optB88-vdW predicts that PbSe2 [Pa-3] (on the lattice of PbS2) has a calculated VBM–CBM gap of 0.00 eV.
HSE06 gives cubic ZrIrPdAl [F-43m] a calculated VBM–CBM gap of 0.00 eV.
When Ni2B (I4/mcm) at ambient pressure is measured, the band gap is 0 eV (metallic, no gap). HSE06 gives tetragonal Ni2B [I4/mcm] (pressurized to 4.5 GPa) a calculated VBM–CBM gap of 0.00 eV.
r2SCAN gives tetragonal TiGaAl [P4/nmm] a calculated VBM–CBM gap of 0.00 eV.
HSE06 gives Y3Tl3S3TeSe2 [Cm] a calculated VBM–CBM gap of 1.89 eV.
MS0 predicts that tetragonal ScAuO [P4/nmm] has a calculated VBM–CBM gap of 0.00 eV.
HSE06 predicts that trigonal ScGaAlN3 [P3m1] (+0.5% [1-100] uniaxial strain) has a calculated VBM–CBM gap of 2.52 eV.
HSE06 gives tetragonal NaZn2AlTe4 [I-42m] a calculated VBM–CBM gap of 2.10 eV.
AM05 predicts that trigonal SrZnCdF6 [P312] has a calculated VBM–CBM gap of 4.28 eV.
r2SCAN gives In5Ni [P4/mmm] a calculated VBM–CBM gap of 0.00 eV.
HSE06 predicts that hexagonal LuIr [P63/mmc] (-1.2% [0001] uniaxial strain) has a calculated VBM–CBM gap of 0.00 eV.
BEEF-vdW predicts that trigonal MgCd2S3 [P-3m1] has a calculated VBM–CBM gap of 1.02 eV.